Cs3Au2Br [P4/mmm, No. 123], (101) facet, film thickness 8.0 Å
functional: r2SCAN
ionization energy: 3.09 eV

Fe3B2 [P4/mbm, No. 127], (101) facet, film thickness 3.8 Å
functional: r2SCAN
remark: doubtful
surface energy: 2.95 J/m2

SrLa2 [I4/mmm, No. 139], (110) facet, film thickness 7.9 Å
functional: PBEsol
surface energy: 0.65 J/m2

AuSn3Sb2 [I4/mmm, No. 139]
functional: r2SCAN
lattice constant a: 4.231 Å
lattice constant c: 18.01 Å

Ga7AsSb6 [Imm2, No. 44], Sn at the Sb position (site 3 of 3), substitution level 1/12
functional: r2SCAN
substitution energy: 0.80 eV

TiTa2W2Mo4 [C2/m, No. 12], (100) facet, film thickness 19.2 Å
functional: r2SCAN
mean distance to the nearest neighbour: 2.678 Å
distance between the film's outermost nuclei: 18.18 Å
shortest distance between two atoms: 2.507 Å

Ca3Pd8Au [Cm, No. 8]
functional: r2SCAN
lattice constant a: 9.275 Å
lattice constant b: 5.355 Å
lattice constant c: 9.298 Å

YbNi2B2C [I4/mmm, No. 139], (100) facet, film thickness 3.5 Å
functional: MS0
work function: 3.94 eV